First-principles data

MnVO3-II
functional: r²SCAN
remark: the magnetic order is undecided
magnetic moment per atom: 1.2 μB/atom

ThHfSe4 in P2/c
functional: r2SCAN+rVV10
magnetic moment per atom: 0.0 μB/atom

LiBeP in P4/nmm, tetragonal
functional: GGA-PBE
calculated band gap: 1.2 eV

NaBeAsO4 in Pc
functional: DD-r2SCANH with spin-orbit coupling
smallest vertical gap relative to the band gap Eg, both from DD-r2SCANH: 0.15 eV

La2CdS2I4 in R-3m, rhombohedral
functional: r²SCAN
electronic dielectric permittivity εel (r2SCAN meta-GGA): 4.79

MnB2O4 in Pc, monoclinic
functional: r2SCAN+U
maximum local magnetic moment: 4.14 μ_B
μ0M: 0.00 T
magnetic energy difference ΔE = E_other − EFM (lowest-energy other order): -14.6 meV per magnetic atom

BaIrIn4 in Pmma
functional: r²SCAN
G-modulus: 32 GPa
Young's modulus of elasticity: 81 GPa

BaTc2As2 in I4/mmm, tetragonal
functional: r²SCAN
remark: the magnetic order is undecided
maximum local magnetic moment: 0.78 μ_B
μ0M: 0.18 T
spin polarization ratio at the Fermi energy (absolute value): 6 %
magnetic energy difference ΔE = E_other − EFM (lowest-energy other order): 1 meV per magnetic atom

SrPaCu10 in R3m, rhombohedral
functional: r²SCAN
remark: the magnetic order is undecided
maximum local magnetic moment: 0.11 μ_B
μ0M: 0.01 T
spin polarization ratio at the Fermi energy (absolute value): 0.0 %
magnetic energy difference ΔE = E_other − EFM (lowest-energy other order): 1 meV per magnetic atom

CuAlSiSe4 in P222, orthorhombic
functional: HSEsol
formation energy: -0.7 eV per atom

BaSr2W2O9 in R-3m, rhombohedral
functional: r²SCAN
mean atomic volume: 13 A^3/atom

LuCoAl2 in Cmcm, orthorhombic
functional: r²SCAN
calculated density: 7.17 g/cc
E_compound − E_competing phases: 10 meV per atom
cohesive energy of the solid: 4.56 eV per atom
DOS at EF: 0.67 per eV per atom